{"formula": "ordered Mo0.5W0.5O2Cl2", "sg": "No. 6", "xc": "SevenNet-l3i5 (machine-learned potential)", "remark": "doubtful: it includes the strain energy of another functional's geometry", "mixing energy relative to WO2Cl2 and MoO2Cl2 in the Pmc21 structure [meV/atom]": 4.158}